At the r2SCAN-L level, SnSi3O8 [Cmmm] shows an atomic volume of 9 Å³/atom.
According to vdW-DF2, Mg2RuSn [P63/mmc] has a theoretical bandgap of 0.0 eV.
At the GGA-PBEsol level, ZnTe [P6422] (-2.4% uniaxial strain along [1-100], other dimensions held) shows a strain energy E$_s$ of 5.210 meV per atom and a uniaxial normal stress (compression negative) of -2.303 GPa.
At the OFR2 level, hexagonal CaY$_3$ [P-6m2, #187] shows a formation energy from the elements of 0.1 eV/atom.
According to r2SCAN+D3(BJ), InTe [P-6m2] has a theoretical density of 5.596 g cm⁻³, a mean nearest-neighbour distance of 2.813 Å, an a-axis lattice constant of 4.319 Å, a lattice parameter c of 17.82 Å and a mean Te-site bond distance (CN = 3) of 2.847 Å. As measured, InTe (I4/mcm) has a density of 6.29 g/cm³ (298 K).
At the r²SCAN level, orthorhombic gallium [Cmcm, #63] shows a lowest Γ-point phonon frequency excluding acoustic modes (imaginary reported as negative) of 57.40 cm⁻¹.
According to r²SCAN, monoclinic Pb$_2$Cd$_2$SSe$_3$ [Pm, #6] (remark: doubtful) has a m$_e$* of 0.21 m₀.
According to r2SCAN+rVV10, AgCoP [P4/nmm] has a DOS within ~0.2 eV of E$_F$ of 0.503 states/eV per atom, a near-E$_F$ spin polarization of 49.45 % and a largest on-site spin moment of 0.609 Bohr magnetons.